{"formula": "RhLaP", "sg": "I4₁md", "xc": "r2SCAN", "colour CIELAB (L*)": 77, "colour CIELAB (a*)": 0.00, "colour CIELAB (b*)": 7, "colour CIELAB (C*)": 7}
{"formula": "Ga₂NiY₅", "sg": "Pbam", "xc": "r2SCAN", "colour CIELAB (L*)": 76, "colour CIELAB (a*)": 3, "colour CIELAB (b*)": 4, "colour CIELAB (C*)": 5}
{"formula": "AlGa₄Mg₂Ba", "sg": "R3̄m", "xc": "r2SCAN", "colour CIELAB (L*)": 89, "colour CIELAB (a*)": -1, "colour CIELAB (b*)": 1, "colour CIELAB (C*)": 1}
{"formula": "LaIr4In6", "sg": "I-42m", "xc": "r2SCAN", "colour CIELAB (L*)": 73, "colour CIELAB (a*)": -1, "colour CIELAB (b*)": 5, "colour CIELAB (C*)": 5}
{"formula": "ZnMg₂Ca", "sg": "Cmcm", "xc": "r2SCAN", "colour CIELAB (L*)": 90, "colour CIELAB (a*)": -2, "colour CIELAB (b*)": -2, "colour CIELAB (C*)": 3}
{"formula": "Sn₅RhLa₃", "sg": "P6̄2m", "xc": "r2SCAN", "colour CIELAB (L*)": 76, "colour CIELAB (a*)": 2, "colour CIELAB (b*)": -3, "colour CIELAB (C*)": 4}
{"formula": "AlCoFe₄", "sg": "P4/mmm", "xc": "r2SCAN", "colour CIELAB (L*)": 78, "colour CIELAB (a*)": 0.00, "colour CIELAB (b*)": 2, "colour CIELAB (C*)": 2}
{"formula": "GeIrTe4", "sg": "C2/m", "xc": "r2SCAN+rVV10", "colour CIELAB (L*)": 79, "colour CIELAB (a*)": 2, "colour CIELAB (b*)": 3, "colour CIELAB (C*)": 3}
{"formula": "Ca2Au6Sn", "sg": "P-3m1", "xc": "r2SCAN", "colour CIELAB (L*)": 87, "colour CIELAB (a*)": -1, "colour CIELAB (b*)": 5, "colour CIELAB (C*)": 5}
{"formula": "Al₂Pt₂Sr", "sg": "I4/mmm", "xc": "r2SCAN", "colour CIELAB (L*)": 88, "colour CIELAB (a*)": -3, "colour CIELAB (b*)": 12, "colour CIELAB (C*)": 13}
{"formula": "Al₅Rh₂Zr", "sg": "I4/mmm", "xc": "r2SCAN", "colour CIELAB (L*)": 76, "colour CIELAB (a*)": 2, "colour CIELAB (b*)": -1, "colour CIELAB (C*)": 2}
{"formula": "Pd₂Eu₃", "sg": "R3̄", "xc": "r2SCAN", "colour CIELAB (L*)": 76, "colour CIELAB (a*)": 2, "colour CIELAB (b*)": 4, "colour CIELAB (C*)": 4}